Calculated properties

| Formula | Symmetry | System | Functional | Lowest optical phonon at the zone centre (negative if imaginary) [cm⁻¹] |
|---|---|---|---|---|
| SrOs₂O₆ | P3̄1m, No. 162 | +1.5% biaxial strain parallel to (0001), zero out-of-plane strain | DFT (r2SCAN) | 102.8 |